RhRuTaGe, (100) slab, about 8 Å thick, with Pt for the outermost Rh
functional: DFT-r2SCAN
electronic DOS in a window of about ±0.2 eV centered on the Fermi energy: 0.484 states/eV per atom

YMg5 (101) surface (P4/mmm), 13.3 Å film
functional: DFT-r2SCAN
average nearest-neighbour interatomic distance: 3.110 angstrom
z_max − z_min of the slab's atomic positions: 12.13 angstrom
minimum atomic pair distance r_min: 3.008 angstrom

CdSn3Te4 (P4/mmm), (110) surface, 12.4 Å film
functional: DFT-r2SCAN
work function: 4.25 eV

SnTi4Te8 (I-4m2), neutral Te on the Ti site (Te_Ti), 26-atom cell
functional: PBEsol+DMFT
maximum long-time d-shell magnetic moment in the paramagnetic phase: 0.703 μ_B
instantaneous d-shell moment (maximum over sites): 1.700 μ_B

Cu3AsS4 (P-43m), Ti-on-Cu substitution (Ti_Cu), 1 in 12
functional: DFT-HSE06
electronic DOS in a window of about ±0.4 eV centered on the Fermi energy: 0.174 states/eV per atom

PbS (P21/m)
functional: DFT-r2SCAN
unit-cell edge length a: 5.943 angstrom
lattice parameter b: 4.012 angstrom
cell length c: 10.16 angstrom

InIr (C2/m)
functional: DFT-HSE06
remark: doubtful: it includes the strain energy of another functional's geometry
ΔEf: -0.16 eV/atom

Zn2Cd3SSe4 (11-20) surface (R3m), 8.3 Å film
functional: DFT-HSE06
theoretical E_gap: 2.47 eV

CuK2Rb3AsP (R3m)
functional: HISS
G_VRH: 9.01 GPa
modulus of elasticity (Hill average): 23.40 GPa
highest Γ-point phonon frequency of the simulation cell: 326.6 cm⁻¹
ΔH_mix relative to Rb3K2CuP2 (R-3m) and Rb3K2CuAs2 (R-3m): 0.221 meV per atom
Hill-averaged Poisson ratio: 0.299
vL (polycrystal): 3.100 km/s

Zn2HgMgSe4 (Cm)
functional: DFT-HSE06
theoretical E_gap: 1.70 eV

In3Gd2Yb (P-3m1)
functional: mBEEF
remark: doubtful: it includes the strain energy of another functional's geometry
ΔH_mix relative to YbIn (Pm-3m) and GdIn (Pm-3m): 5.306 meV per atom

CrCuSrAs2 (I-4m2)
functional: WC
remark: doubtful: it includes the strain energy of another functional's geometry
ΔEf: -0.53 eV/atom